Computed values

Within hybrid DFT (HSE06), a Ge–Zr defect pair (Ge_Al–Zr_Al) in wurtzite aluminum nitride (P63mc) (charge +1, spin 1/2, about Cs symmetry, nucleus: N with 1 Ge at 1.85 Å, 2 Al at 1.91 Å and 1 Zr at 2.24 Å, 2.24 Å from the atom with the most spin) (remark: this charge is never the stable one; rough, as it's sensitive to the k-mesh) is found to have a principal ¹⁴N hyperfine value (smallest in size) of -0.31 MHz, a principal ¹⁴N hyperfine value (middle in size) of -0.72 MHz, a principal ¹⁴N hyperfine value (largest in size) of 1.60 MHz and a core-polarization part of the isotropic ¹⁴N hyperfine coupling of 0.56 MHz.

Within hybrid DFT (HSE06), B on N's site next to B on N's site in h-BN (P63/mmc) (at the measured lattice, charge +1, spin 1/2, about Cs symmetry, nucleus: N with 3 B at 1.45 Å, 3.56 Å from the atom with the most spin, mean of 2 alike) is found to have a principal ¹⁴N hyperfine value (smallest in size) of 1.06 MHz, a principal ¹⁴N hyperfine value (middle in size) of 1.07 MHz, a principal ¹⁴N hyperfine value (largest in size) of 6.02 MHz and a core-polarization part of the isotropic ¹⁴N hyperfine coupling of -1.53 MHz.